Calculated properties

Cl-terminated Si(100)-(2×1) (one Cl per dimer atom), one impact of a neutral 15 eV Ar atom, incident along the normal, aimed at a point 0.1 Å from the highest atom, which is Cl, on a line that passes 0.10 Å from Cl 1.9 Å above the top and 0.67 Å from Si at the top, slab at 0 K by r2SCAN molecular dynamics (remark: one trajectory, not a mean) -> kinetic energy of the retained atoms at the end of the 386 fs run 5.33 eV, increase in potential energy at the end of the 386 fs run 6.69 eV, time-integrated power lost through damping to the surrounding solid at the end of the 386 fs trajectory 2.73 eV